DFT results

r2SCAN+rVV10 gives C12H18N2O2 in C2/c, #15 an energy above hull of 166 meV/atom, a cohesive energy of 4.60 eV/atom and a density of 1.39 g/cm³.
hybrid DFT (HSE06) gives K4Cd2SnGe in Amm2, #38 a theoretical band gap of 0.33 eV.
DFT (r2SCAN) predicts that YAgZn2 in Cmcm, #63 has a quadrupole coupling size (Zn) of 7.05 MHz and a highest NQR line (Zn) of 1.92 MHz.
r2SCAN+rVV10 gives CuZn2SnSe4 in I-42m, #121 an absorption of a small sphere in water (400 to 700 nm) of 7.5 μm²/μm³ and an absorption of a small sphere in water (700 to 1350 nm) of 4.2 μm²/μm³.
DFT (r2SCAN) gives Yb6IrO12 in R-3 a magnetisation of 0.43 T.
DFT (r2SCAN) gives Ti2GaAl6 in C2/m, #12 a nearest neighbours (Al–Al) of 2.62 Å and a nearest neighbours (Ti–Ga) of 2.66 Å.
DFT (r2SCAN) predicts that Li2NiPdH6 in Fm-3m has a mean Bader basin volume (Li) of 3.6 Å³, a mean Bader basin volume (Ni) of 12.7 Å³, a mean Bader basin volume (Pd) of 19.0 Å³ and a mean Bader basin volume (H) of 6.0 Å³.
hybrid DFT (HSE06) gives RbMnBr2F in P4/mmm, #123 a theoretical band gap of 5.04 eV.
DFT (r2SCAN) gives InGa4 in I4/mmm, #139 an absorption of a small sphere in water (400 to 700 nm) of 5.3 μm²/μm³ and an absorption of a small sphere in water (700 to 1350 nm) of 1.9 μm²/μm³.
r2SCAN+rVV10 shifted to the HSE06 gap gives Sr2USe4 in Pbam a refractive index at 589 nm (along a) of 2.34, a refractive index at 589 nm (along b) of 2.37 and a refractive index at 589 nm (along c) of 2.46.
r2SCAN+rVV10 predicts that C8H7BF4O2Si in P-1, #2 has a mean Bader basin volume (H) of 6.2 Å³, a mean Bader basin volume (Si) of 4.3 Å³, a mean Bader basin volume (B) of 2.1 Å³, a mean Bader basin volume (C) of 10.7 Å³, a mean Bader basin volume (O) of 18.8 Å³ and a mean Bader basin volume (F) of 16.0 Å³.
r2SCAN with spin–orbit coupling gives Ba2LaF7 in Cm, #8 a valence spin splitting of 2 meV and a conduction spin splitting of 14 meV.
r2SCAN+rVV10 predicts that C6H8AgIN2 in P-1, #2 has an energy above hull of 175 meV/atom, a cohesive energy of 4.49 eV/atom, a density of 2.76 g/cm³ and a formation energy with spin-orbit coupling of -0.089 eV/atom.
r2SCAN+rVV10 gives K2CeHgS4 in P2/m, #10 an electron density of states mass of 31 m_e, an effective density of conduction states at 300 K of 4.2e+21 per cm³, a distance to the next conduction band of 0.00 eV, a hole mass of 1.3 m_e, a hole density of states mass of 2.4 m_e and an effective density of valence states at 300 K of 9.3e+19 per cm³.
DFT (r2SCAN) gives VMo2Al in P42/mmc, #131 a plasma frequency of 2.62 eV, a rms Fermi velocity of 2.57 ×10⁵ m/s, a resistivity times mean free path of 20.5 ×10⁻¹⁶ Ω m², a lowest plasma frequency of 2.36 eV, a highest plasma frequency of 3.06 eV and a resistivity times mean free path along best axis of 15.6 ×10⁻¹⁶ Ω m².
DFT (r2SCAN) gives K3PdSc2O6 in C2/m, #12 an electron mass (along a) of 12 m_e and an electron mass (along b) of 20 m_e.
DFT (r2SCAN) gives CaYZn2 in Fm-3m, #225 an interband ε2 (3 eV) of 12 and an interband ε2 (5 eV) of 5.6.
DFT (r2SCAN) gives Y5AuIn4 in P4/mmm an elastic constant (C11) of 87.6 GPa, an elastic constant (C12) of 50.4 GPa, an elastic constant (C13) of 59.7 GPa, an elastic constant (C33) of 82.3 GPa, an elastic constant (C44) of 45.6 GPa and an elastic constant (C66) of 42.7 GPa.
DFT (r2SCAN) predicts that KCu2VSe4 in Ama2, #40 has a formation energy of -0.82 eV per atom.
DFT (r2SCAN) predicts that scandium dioxide in C2/m, #12 has a bulk modulus of 191 GPa.
r2SCAN+rVV10 predicts that Pa2SI8 in C2/m, #12 has an energy above hull of 72 meV/atom, a cohesive energy of 3.64 eV/atom, a density of 4.77 g/cm³ and a formation energy with spin-orbit coupling of -1.068 eV/atom.
DFT (r2SCAN) predicts that YScPd4Ga2 in P-6m2 (remark: metallic, and in good metals electrons carry most of the heat) has a bulk over shear modulus of 3.36, a longitudinal sound speed of 4.60 km/s, a transverse sound speed of 2.12 km/s, a mean sound speed of 2.39 km/s, a Debye temperature of 273 K and a minimum lattice thermal conductivity of 0.72 W/(m K).
DFT (r2SCAN) gives Cu6NiGeS8 in F-43m a bulk modulus of 86 GPa.
r2SCAN+rVV10 predicts that In4AlS6 in Cc, #9 has a mean Bader charge (In) of 1.08 e, a mean Bader charge (Al) of 2.34 e and a mean Bader charge (S) of -1.11 e.